## orthorhombic TaZrC₂ (Pmmn, No. 59), at the lattice parameters of TaNbC₂
GAM results
near-Fermi-level density of states (DOS, window half-width ≈ 0.2 eV): 0.264 states/eV per atom

## tetragonal HfTiNb₂Ge₂ (I4mm, No. 107)
PBEsol+DMFT results
max. long-lived d moment (PM state): 0.104 μB
largest instantaneous d-shell magnetic moment: 1.710 μB
quasiparticle mass enhancement: 1.099

## Ti4MoCo5 (P4/mmm)
r2SCAN meta-GGA results
remark: doubtful: it includes the strain energy of another functional's geometry
enthalpy of formation: -0.24 eV atom⁻¹

## rhombohedral In₂B₂P₃Sb (R3m, No. 160)
PET-OMAD-S (machine-learned potential) results
enthalpy of formation: 0.13 eV atom⁻¹